Relaxed structures from a DFT study of interstitial Ti at the perfect screw dislocation in Ge (Fd-3m)

They can include metastable forms and reference structures, such as a clean host or a free molecule. Learned potentials proposed many of the starting structures, and made any amorphous part.

The defect in the dipole's cell (Ge576Ti, charge +1, net moment 1 μB), relaxed in r2SCAN:
577
Lattice="21.2816 -19.7002 2.0054 20.7081 19.7002 -2.014 0 0 16.0607" pbc="T T T"
Ge 30.17 10.258 -0.998
Ge 27.834 9.491 -0.766
Ge 13.865 6.906 -0.671
Ge 13.869 9.366 -0.746
Ge 25.516 6.2 -0.553
Ge 16.188 10.204 -0.594
Ge 23.174 10.287 -0.566
Ge 16.188 12.664 -0.564
Ge 25.487 13.591 -0.607
Ge 18.554 6.138 -0.492
Ge 20.868 6.983 -0.477
Ge 20.857 9.443 -0.525
Ge 23.166 12.748 -0.516
Ge 18.502 13.507 -0.479
Ge 18.587 3.68 -0.342
Ge 18.481 15.965 -0.343
Ge 20.785 16.823 -0.315
Ge 16.451 0.381 -0.03
Ge 23.256 0.438 -0.046
Ge 40.828 0.409 -0.002
Ge 20.714 19.277 -0.05
Ge 14.192 -0.473 0.051
Ge 5.833 0.471 0.086
Ge 30.032 0.581 0.325
Ge 25.739 -3.67 0.411
Ge 14.117 -2.936 0.375
Ge 5.712 2.919 0.374
Ge 36.086 3.64 0.413
Ge 33.77 2.787 0.549
Ge 28.057 -2.827 0.559
Ge 8.045 3.667 0.629
Ge 11.826 -6.292 0.75
Ge 11.837 -3.873 0.67
Ge 8.043 6.145 0.731
Ge 30.463 -6.987 0.865
Ge 31.346 6.984 0.891
Ge 10.358 9.411 1.004
Ge 31.357 9.444 0.959
Ge 9.472 -6.982 1.087
Ge 10.359 6.945 1.087
Ge 32.795 -6.225 1.202
Ge 28.994 6.286 1.221
Ge 12.699 10.173 1.226
Ge 32.815 -3.769 1.29
Ge 28.985 3.865 1.302
Ge 26.672 10.299 1.29
Ge 26.672 12.765 1.35
Ge 7.063 -2.775 1.44
Ge 12.752 2.799 1.403
Ge 15.049 6.111 1.39
Ge 17.363 9.398 1.432
Ge 24.348 9.475 1.426
Ge 15.018 13.469 1.436
Ge 15.07 3.648 1.548
Ge 22.039 6.17 1.541
Ge 17.371 6.94 1.488
Ge 24.353 7.015 1.465
Ge 19.679 10.242 1.481
Ge 19.669 12.701 1.524
Ge 21.982 13.546 1.518
Ge 4.748 -3.641 1.562
Ge 35.124 -2.945 1.573
Ge 26.707 2.922 1.599
Ge 10.754 -0.565 1.675
Ge 19.76 2.859 1.705
Ge 22.065 3.711 1.685
Ge 21.949 16.003 1.663
Ge 35.083 -0.494 1.9
Ge 26.635 0.459 1.943
Ge 17.539 -0.451 2.044
Ge 24.376 -0.396 2.009
Ge 2.288 0.438 1.993
Ge 12.972 0.371 1.965
Ge 19.838 0.406 1.997
Ge 37.369 0.38 1.994
Ge 6.969 -0.341 2.117
Ge 20.046 -16.837 2.278
Ge 22.35 -15.982 2.299
Ge 22.234 -3.699 2.306
Ge 17.597 -2.908 2.281
Ge 22.321 -13.524 2.435
Ge 19.954 -6.998 2.441
Ge 22.268 -6.156 2.45
Ge 15.289 -3.752 2.385
Ge 24.539 -2.843 2.351
Ge 37.273 2.829 2.362
Ge 4.543 3.739 2.389
Ge 17.662 -12.757 2.481
Ge 24.636 -12.686 2.51
Ge 17.649 -10.297 2.532
Ge 24.631 -10.226 2.544
Ge 19.967 -9.457 2.486
Ge 15.302 -6.209 2.526
Ge 15.341 -13.594 2.578
Ge 26.951 -6.929 2.615
Ge 10.626 -2.89 2.616
Ge 12.985 -9.49 2.742
Ge 26.948 -9.386 2.682
Ge 12.988 -7.04 2.745
Ge 29.305 -3.666 2.676
Ge 32.55 3.659 2.678
Ge 29.288 -6.137 2.802
Ge 9.198 3.005 2.764
Ge 32.548 6.127 2.814
Ge 30.087 0.613 2.911
Ge 9.1 0.596 3.049
Ge 30.174 10.273 3.023
Ge 33.993 -7.081 3.218
Ge 8.298 -6.126 3.166
Ge 30.204 3.018 3.217
Ge 11.547 6.11 3.167
Ge 8.315 -3.652 3.285
Ge 31.64 -2.951 3.263
Ge 11.551 3.64 3.315
Ge 27.841 7.031 3.29
Ge 13.865 9.391 3.291
Ge 27.842 9.489 3.274
Ge 13.872 6.926 3.361
Ge 16.192 10.203 3.426
Ge 23.171 10.278 3.449
Ge 25.483 13.578 3.399
Ge 18.545 6.131 3.524
Ge 25.523 6.202 3.467
Ge 20.861 6.977 3.536
Ge 20.853 9.435 3.488
Ge 16.187 12.659 3.454
Ge 23.165 12.738 3.497
Ge 18.498 13.511 3.542
Ge 36.295 -3.773 3.573
Ge 3.545 -2.838 3.633
Ge 16.262 2.821 3.618
Ge 25.542 3.744 3.602
Ge 38.596 -2.917 3.691
Ge 23.239 2.894 3.714
Ge 18.575 3.671 3.672
Ge 18.474 15.971 3.68
Ge 20.778 16.825 3.709
Ge 27.98 -0.332 3.893
Ge 38.548 -0.461 3.959
Ge 3.374 -0.395 3.991
Ge 21.016 -0.418 4.032
Ge 16.308 0.374 3.994
Ge 23.303 0.441 4.01
Ge 34.005 0.386 3.976
Ge 40.842 0.403 4.006
Ge 20.69 19.278 4.003
Ge 31.814 -0.625 4.071
Ge 13.989 -0.487 4.102
Ge 5.633 0.458 4.07
Ge 23.52 -16.808 4.28
Ge 18.873 -16.02 4.322
Ge 18.767 -3.728 4.305
Ge 21.073 -2.874 4.283
Ge 18.792 -6.186 4.442
Ge 25.748 -3.64 4.418
Ge 14.114 -2.936 4.39
Ge 5.71 2.921 4.393
Ge 36.079 3.652 4.431
Ge 18.838 -13.561 4.466
Ge 25.805 -13.505 4.521
Ge 21.154 -12.716 4.454
Ge 21.142 -10.256 4.496
Ge 23.461 -9.415 4.536
Ge 16.477 -7.024 4.521
Ge 23.453 -6.953 4.482
Ge 28.066 -2.775 4.527
Ge 14.169 -12.777 4.633
Ge 16.482 -9.483 4.556
Ge 25.773 -6.108 4.575
Ge 11.78 -3.684 4.646
Ge 33.765 2.808 4.574
Ge 28.126 -12.691 4.693
Ge 14.166 -10.323 4.698
Ge 28.125 -10.235 4.705
Ge 7.989 3.857 4.686
Ge 11.781 -6.162 4.752
Ge 7.998 6.277 4.762
Ge 30.458 -6.995 4.878
Ge 31.357 6.961 4.891
Ge 30.454 -9.455 4.956
Ge 10.359 9.425 5.018
Ge 31.357 9.426 4.966
Ge 9.466 -6.962 5.114
Ge 10.353 6.964 5.096
Ge 32.816 -6.316 5.196
Ge 32.831 -3.9 5.248
Ge 29.04 6.167 5.242
Ge 29.046 3.696 5.334
Ge 12.687 10.207 5.271
Ge 26.66 10.311 5.306
Ge 7.074 -2.816 5.422
Ge 15.049 6.09 5.409
Ge 24.344 9.471 5.442
Ge 26.659 12.768 5.37
Ge 12.763 2.759 5.452
Ge 17.369 6.934 5.508
Ge 24.349 7.012 5.479
Ge 17.364 9.396 5.451
Ge 19.682 10.239 5.497
Ge 19.676 12.7 5.537
Ge 15.017 13.464 5.455
Ge 21.991 13.548 5.531
Ge 4.755 -3.662 5.566
Ge 35.105 -2.969 5.576
Ge 26.722 2.922 5.611
Ge 15.079 3.623 5.571
Ge 22.034 6.171 5.554
Ge 9.07 0.55 5.691
Ge 19.755 2.859 5.715
Ge 22.061 3.713 5.694
Ge 21.963 16.008 5.674
Ge 35.167 -0.51 5.911
Ge 26.876 0.479 5.946
Ge 17.541 -0.455 6.005
Ge 6.854 -0.389 5.982
Ge 24.546 -0.38 6.023
Ge 19.826 0.404 5.978
Ge 37.421 0.375 6.021
Ge 12.853 0.325 6.131
Ge 2.284 0.436 6.066
Ge 20.046 -16.843 6.292
Ge 22.352 -15.993 6.312
Ge 22.256 -3.684 6.323
Ge 17.59 -2.909 6.286
Ge 22.326 -13.533 6.45
Ge 15.284 -3.757 6.404
Ge 24.57 -2.828 6.373
Ge 37.269 2.821 6.371
Ge 4.539 3.739 6.403
Ge 17.663 -12.749 6.498
Ge 24.641 -12.692 6.526
Ge 17.654 -10.289 6.549
Ge 19.972 -9.449 6.504
Ge 19.963 -6.99 6.46
Ge 15.302 -6.214 6.532
Ge 22.28 -6.144 6.467
Ge 15.345 -13.586 6.602
Ge 24.631 -10.233 6.558
Ge 26.945 -6.953 6.622
Ge 31.635 -0.604 6.616
Ge 9.2 2.873 6.631
Ge 12.979 -9.489 6.723
Ge 26.956 -9.419 6.689
Ge 12.979 -7.03 6.708
Ge 29.257 -3.663 6.656
Ge 32.523 3.659 6.704
Ge 29.267 -6.134 6.806
Ge 10.627 -3.02 6.78
Ge 32.536 6.129 6.834
Ge 30.171 10.254 7.032
Ge 31.608 -2.988 7.13
Ge 10.724 -0.611 7.065
Ge 8.277 -6.125 7.192
Ge 11.527 6.108 7.174
Ge 33.972 -7.034 7.272
Ge 8.276 -3.656 7.334
Ge 30.227 2.874 7.324
Ge 11.511 3.635 7.297
Ge 27.839 7.02 7.263
Ge 13.869 9.366 7.297
Ge 27.84 9.474 7.264
Ge 13.864 6.905 7.367
Ge 16.188 10.202 7.441
Ge 25.488 13.59 7.425
Ge 18.555 6.137 7.541
Ge 25.524 6.193 7.475
Ge 20.859 9.441 7.506
Ge 23.176 10.284 7.465
Ge 16.189 12.662 7.471
Ge 23.169 12.746 7.515
Ge 36.286 -3.784 7.573
Ge 3.567 -2.841 7.639
Ge 16.283 2.824 7.644
Ge 25.541 3.736 7.614
Ge 20.869 6.982 7.554
Ge 18.503 13.504 7.553
Ge 38.581 -2.916 7.715
Ge 23.233 2.892 7.719
Ge 18.588 3.68 7.69
Ge 18.479 15.963 7.688
Ge 20.783 16.822 7.716
Ge 33.732 0.315 7.815
Ge 38.501 -0.463 8.017
Ge 3.519 -0.393 8.012
Ge 20.993 -0.42 8.018
Ge 16.449 0.379 7.999
Ge 23.298 0.436 7.968
Ge 40.792 0.405 8.046
Ge 20.712 19.277 7.977
Ge 14.191 -0.474 8.081
Ge 27.989 -0.333 8.073
Ge 5.838 0.472 8.118
Ge 30.273 0.562 8.22
Ge 23.512 -16.806 8.307
Ge 18.868 -16.021 8.336
Ge 18.761 -3.723 8.316
Ge 21.069 -2.874 8.291
Ge 25.767 -3.648 8.436
Ge 14.116 -2.937 8.406
Ge 5.714 2.92 8.405
Ge 36.054 3.623 8.438
Ge 18.838 -13.562 8.478
Ge 25.807 -13.503 8.546
Ge 21.153 -12.718 8.465
Ge 21.144 -10.259 8.509
Ge 23.462 -9.416 8.55
Ge 16.468 -7.024 8.537
Ge 23.456 -6.954 8.498
Ge 18.784 -6.182 8.455
Ge 14.154 -12.761 8.648
Ge 16.476 -9.483 8.572
Ge 25.778 -6.114 8.588
Ge 28.086 -2.782 8.571
Ge 33.731 2.751 8.571
Ge 14.15 -10.295 8.709
Ge 11.836 -3.874 8.701
Ge 8.047 3.67 8.66
Ge 28.121 -12.667 8.761
Ge 28.121 -10.214 8.751
Ge 11.826 -6.294 8.78
Ge 8.044 6.15 8.761
Ge 30.444 -6.974 8.887
Ge 31.348 6.97 8.913
Ge 30.457 -9.442 8.973
Ge 10.356 9.42 9.032
Ge 31.356 9.432 8.986
Ge 9.472 -6.985 9.118
Ge 10.359 6.952 9.117
Ge 32.757 -6.174 9.225
Ge 32.758 -3.678 9.272
Ge 29.003 3.806 9.306
Ge 29.006 6.242 9.251
Ge 12.689 10.202 9.252
Ge 26.676 10.29 9.318
Ge 12.753 2.798 9.434
Ge 15.051 6.105 9.421
Ge 26.675 12.759 9.379
Ge 7.065 -2.775 9.47
Ge 17.371 6.941 9.52
Ge 24.358 7.011 9.492
Ge 17.364 9.4 9.465
Ge 24.351 9.471 9.455
Ge 19.68 10.241 9.512
Ge 15.009 13.483 9.461
Ge 21.984 13.545 9.547
Ge 4.751 -3.642 9.593
Ge 35.102 -2.976 9.581
Ge 26.711 2.919 9.629
Ge 15.072 3.644 9.578
Ge 22.042 6.167 9.57
Ge 19.672 12.699 9.554
Ge 10.755 -0.567 9.706
Ge 19.763 2.857 9.733
Ge 22.069 3.708 9.71
Ge 21.952 16.002 9.69
Ge 34.936 -0.53 9.881
Ge 24.41 -0.396 10.032
Ge 2.287 0.44 10.02
Ge 12.972 0.37 9.995
Ge 19.844 0.403 10.015
Ge 37.265 0.393 10.034
Ge 26.683 0.457 9.963
Ge 17.543 -0.453 10.068
Ge 6.975 -0.341 10.147
Ti 32.055 -0.325 10.105
Ge 20.033 -16.84 10.311
Ge 22.342 -15.985 10.331
Ge 22.241 -3.698 10.334
Ge 17.597 -2.91 10.309
Ge 15.288 -3.754 10.415
Ge 24.55 -2.844 10.376
Ge 37.235 2.842 10.401
Ge 4.543 3.741 10.418
Ge 22.318 -13.525 10.466
Ge 17.65 -12.767 10.511
Ge 24.634 -12.685 10.541
Ge 19.964 -9.461 10.516
Ge 19.954 -7 10.47
Ge 22.27 -6.156 10.479
Ge 15.325 -13.605 10.605
Ge 17.644 -10.304 10.562
Ge 24.633 -10.223 10.574
Ge 26.952 -6.917 10.646
Ge 15.3 -6.211 10.555
Ge 10.626 -2.891 10.647
Ge 26.95 -9.378 10.712
Ge 29.302 -3.639 10.689
Ge 32.515 3.634 10.716
Ge 12.983 -9.495 10.769
Ge 12.987 -7.045 10.775
Ge 29.29 -6.118 10.836
Ge 9.2 3.007 10.793
Ge 32.531 6.111 10.846
Ge 9.104 0.597 11.079
Ge 30.174 10.266 11.052
Ge 33.971 -7.037 11.24
Ge 8.299 -6.129 11.196
Ge 11.548 6.113 11.195
Ge 8.315 -3.654 11.315
Ge 31.589 -2.779 11.31
Ge 29.976 0.55 11.297
Ge 30.165 2.984 11.283
Ge 11.553 3.642 11.343
Ge 27.845 7.014 11.314
Ge 13.864 9.397 11.308
Ge 27.845 9.476 11.301
Ge 13.872 6.931 11.383
Ge 25.483 13.578 11.426
Ge 25.523 6.2 11.498
Ge 20.855 9.435 11.518
Ge 16.189 10.214 11.453
Ge 23.172 10.277 11.477
Ge 16.183 12.675 11.482
Ge 23.165 12.737 11.526
Ge 36.284 -3.757 11.604
Ge 16.264 2.818 11.646
Ge 25.54 3.742 11.63
Ge 18.547 6.129 11.552
Ge 20.863 6.975 11.564
Ge 18.498 13.514 11.567
Ge 38.591 -2.913 11.715
Ge 3.547 -2.838 11.661
Ge 23.236 2.893 11.742
Ge 18.577 3.67 11.699
Ge 18.475 15.974 11.705
Ge 20.78 16.826 11.733
Ge 38.519 -0.457 11.971
Ge 3.38 -0.394 12.014
Ge 27.857 -0.395 12.016
Ge 16.311 0.372 12.02
Ge 23.294 0.438 12.021
Ge 40.827 0.406 12.018
Ge 20.696 19.28 12.012
Ge 13.991 -0.489 12.13
Ge 21.009 -0.422 12.051
Ge 33.906 0.426 12.113
Ge 5.638 0.459 12.096
Ge 23.52 -16.807 12.309
Ge 18.765 -3.731 12.334
Ge 21.072 -2.877 12.309
Ge 18.854 -16.029 12.355
Ge 14.114 -2.937 12.419
Ge 5.712 2.922 12.421
Ge 18.826 -13.567 12.497
Ge 21.145 -12.723 12.484
Ge 21.136 -10.262 12.526
Ge 23.444 -6.962 12.514
Ge 18.789 -6.19 12.471
Ge 25.732 -3.66 12.454
Ge 36.065 3.666 12.48
Ge 25.807 -13.502 12.551
Ge 16.476 -9.49 12.585
Ge 23.456 -9.423 12.567
Ge 16.474 -7.029 12.55
Ge 25.764 -6.122 12.611
Ge 28.058 -2.824 12.581
Ge 33.735 2.858 12.645
Ge 14.155 -12.789 12.663
Ge 28.128 -12.686 12.723
Ge 14.159 -10.331 12.727
Ge 28.128 -10.227 12.735
Ge 11.78 -3.686 12.677
Ge 7.991 3.859 12.714
Ge 11.781 -6.165 12.782
Ge 31.672 -0.461 12.763
Ge 8 6.279 12.79
Ge 30.461 -6.979 12.908
Ge 31.347 6.957 12.926
Ge 30.457 -9.443 12.986
Ge 10.363 9.429 13.046
Ge 31.354 9.423 12.998
Ge 9.466 -6.967 13.143
Ge 10.355 6.967 13.123
Ge 32.805 -6.249 13.217
Ge 32.82 -3.805 13.27
Ge 29.027 6.172 13.289
Ge 12.691 10.215 13.282
Ge 26.659 10.313 13.33
Ge 29.023 3.7 13.397
Ge 15.05 6.091 13.433
Ge 26.658 12.77 13.397
Ge 7.074 -2.816 13.451
Ge 12.764 2.76 13.48
Ge 17.369 6.936 13.534
Ge 24.347 7.013 13.508
Ge 17.363 9.399 13.476
Ge 24.343 9.472 13.471
Ge 19.681 10.241 13.524
Ge 15.016 13.485 13.483
Ge 4.756 -3.662 13.594
Ge 35.113 -2.934 13.613
Ge 15.08 3.623 13.597
Ge 22.033 6.171 13.583
Ge 19.674 12.702 13.564
Ge 21.99 13.549 13.558
Ge 9.071 0.55 13.72
Ge 19.753 2.858 13.744
Ge 26.7 2.922 13.652
Ge 22.059 3.713 13.723
Ge 21.961 16.01 13.702
Ge 17.538 -0.455 14.032
Ge 35.193 -0.48 13.962
Ge 6.854 -0.388 14.011
Ge 19.823 0.403 14.002
Ge 37.448 0.391 14.043
Ge 26.761 0.474 14.004
Ge 24.465 -0.392 14.064
Ge 2.288 0.437 14.082
Ge 12.855 0.326 14.159
Ge 20.043 -16.842 14.319
Ge 22.351 -15.994 14.339
Ge 17.588 -2.91 14.315
Ge 15.283 -3.759 14.433
Ge 22.242 -3.693 14.354
Ge 24.553 -2.84 14.406
Ge 37.282 2.833 14.402
Ge 4.54 3.739 14.43
Ge 22.324 -13.534 14.478
Ge 17.658 -12.749 14.531
Ge 19.967 -9.452 14.534
Ge 19.956 -6.994 14.49
Ge 22.272 -6.151 14.498
Ge 15.337 -13.577 14.637
Ge 24.64 -12.694 14.556
Ge 17.649 -10.29 14.579
Ge 24.63 -10.235 14.589
Ge 15.3 -6.216 14.562
Ge 26.956 -9.423 14.722
Ge 12.978 -7.033 14.738
Ge 26.944 -6.958 14.658
Ge 29.26 -3.681 14.717
Ge 9.2 2.874 14.66
Ge 12.976 -9.493 14.754
Ge 29.273 -6.149 14.85
Ge 10.627 -3.019 14.81
Ge 32.5 3.66 14.775
Ge 32.52 6.133 14.876
Ge 10.726 -0.61 15.094
Ge 8.277 -6.125 15.221
Ge 11.527 6.109 15.202
Ge 33.977 -7.026 15.283
Ge 31.624 -3.081 15.256
Ge 31.805 -0.656 15.28
Ge 11.511 3.635 15.326
Ge 27.825 7.043 15.295
Ge 8.276 -3.655 15.363
Ge 30.189 2.889 15.409
Ge 36.289 -3.758 15.618
Ge 38.593 -2.909 15.739
Ge 3.566 -2.84 15.667
Ge 16.281 2.827 15.673
Ge 25.529 3.743 15.654
Ge 23.223 2.894 15.753
Ge 38.553 -0.457 16.028
Ge 3.514 -0.393 16.038
Ge 33.948 0.356 15.974
Ge 20.964 -0.422 16.054
Ge 27.837 -0.399 16.087
Ge 23.515 -16.806 16.333
Ge 18.755 -3.725 16.347
Ge 21.061 -2.876 16.323
Ge 18.878 -16.015 16.365
Ge 18.841 -13.558 16.508
Ge 21.155 -12.718 16.495
Ge 21.142 -10.261 16.539
Ge 23.447 -6.964 16.529
Ge 18.78 -6.185 16.487
Ge 25.808 -13.504 16.575
Ge 16.473 -9.485 16.603
Ge 23.459 -9.422 16.58
Ge 16.465 -7.026 16.568
Ge 25.767 -6.131 16.622
Ge 14.148 -12.765 16.687
Ge 14.145 -10.298 16.743
Ge 28.121 -12.671 16.79
Ge 28.123 -10.218 16.783
Ge 30.461 -9.451 17.005
